DFT results

Crystal & Space group & Method & Electronic density of states near the Fermi level (within about 0.2 eV) [states/eV per atom] & Mean carrier speed at the Fermi energy [10⁵ m/s] \\
\hline
AgLi$_{3}$ & Cmmm & HISS & 0.340 & 8.509 \\